Formula	Symmetry	System	Functional	Remark	Result
Ru$_{2}$Al$_{3}$	I4/mmm	stoichiometric crystal	PBEsol + transition-state theory with r2SCAN vibrations	the same calculation in r2SCAN missed its lab check on diffusion in compounds; uses lower magnetic states in which it wasn't relaxed; a lower path may exist	E$_{a}$(Ru, ⊥ c, 300 °C) for net transport, non-tracer 4.50 eV; log10 of the mass-transport (not tracer) diffusion coefficient of Ru in cm²/s at 100 °C in the basal plane -61.5; log10 of the mass-transport (not tracer) diffusion coefficient of Ru in cm²/s at 300 °C in the basal plane -40.3; log10 of the mass-transport (not tracer) diffusion coefficient of Ru in cm²/s at 400 °C in the basal plane -34.5
RuSi	Pm-3m	0.2 at.% excess Si	r2SCAN + transition-state theory with r2SCAN vibrations	this method missed its lab check on diffusion in compounds; a lower path may exist	E$_{a}$ of the net-transport (non-tracer) diffusivity of Ru at 300 °C 3.82 eV; log₁₀(D / cm² s⁻¹) for net Ru transport at 100 °C (non-tracer) -50.6; log₁₀(D / cm² s⁻¹) for net Ru transport at 300 °C (non-tracer) -32.6; log₁₀(D / cm² s⁻¹) for net Ru transport at 400 °C (non-tracer) -27.6; pre-exponential factor of the net-transport (not tracer) diffusion coefficient of Ru 9 cm²/s; ΔV* for Ru diffusion (net transport, not tracer) 1.31 atomic volumes
Ru (ruthenium)	P6$_{3}$/mmc	-	RPBE + transition-state theory with r2SCAN vibrations	the same calculation in r2SCAN missed its lab check on diffusion in compounds, but not in pure metals	E$_{a}$(Ru, ⊥ c, 300 °C) for net transport, non-tracer 4.91 eV; log10 of the mass-transport (not tracer) diffusion coefficient of Ru in cm²/s at 100 °C in the basal plane -65.8; log10 of the mass-transport (not tracer) diffusion coefficient of Ru in cm²/s at 300 °C in the basal plane -42.7; log10 of the mass-transport (not tracer) diffusion coefficient of Ru in cm²/s at 400 °C in the basal plane -36.2